- 4H-SnS2 in P63mc: PET-OMat-S+D3(BJ) (machine-learned potential) structural energy difference relative to the Fd-3m form -0.55 meV atom⁻¹
- willemite-II Si3N4: DFT-LDA (remark: doubtful: it includes the strain energy of another functional's geometry) structural energy difference relative to the Fd-3m form 10.22 meV atom⁻¹
- MoO2 in Fm-3m: DFT-LDA (remark: doubtful: it includes the strain energy of another functional's geometry) structural energy difference relative to the Fd-3m form -110.7 meV atom⁻¹
- Ag2Mg in Immm: PBE+D3(BJ) (remark: doubtful: it includes the strain energy of another functional's geometry) structural energy difference relative to the Fd-3m form -137.6 meV atom⁻¹
- GeO2 in P41212: DFT-LDA (remark: doubtful) structural energy difference relative to the Fd-3m form -130.8 meV atom⁻¹
- InLi in R-3m: PBE+D3(BJ) (remark: doubtful: it includes the strain energy of another functional's geometry) structural energy difference relative to the Fd-3m form 112.6 meV atom⁻¹
- SnO2 in P3221: MACE-MPA-0 (machine-learned potential) structural energy difference relative to the Fd-3m form -125.0 meV atom⁻¹